Pt2Cu2AsPS4 (Cm) was studied in PET-MAD-S 1.6 (machine-learned potential), where its atomic volume equals 17 Å3/atom.
Pd3AuInSn (P3m1, no. 156) was studied in SevenNet-l3i5 (machine-learned potential), where its atomic volume equals 18 Å3/atom.
KSe (Cmce, no. 64) was studied in DFT (LDA) (remark: doubtful: it relaxed to a cell whose proportions differ from the given one's by over 8%), where its atomic volume equals 30 Å3/atom.
Within DFT (LDA), Ni6Ge2Si (P-6, no. 174) is found to have an atomic volume of 11 Å3/atom.
Within DFT-r2SCAN, CdZnPb2SbP3 (P1, no. 1) (at 8 GPa) is found to have an atomic volume of 24 Å3/atom.
Sb2GaN2As (P3m1) was studied in DFT-r2SCAN, where its atomic volume equals 19 Å3/atom.
Within DFT (LDA), NiAuSn (I4/mmm) (-0.75% uniaxial strain along [100]) is found to have an atomic volume of 17 Å3/atom.
Al2SbBi (I-42d) was studied in DFT-r2SCAN, where its atomic volume equals 31 Å3/atom.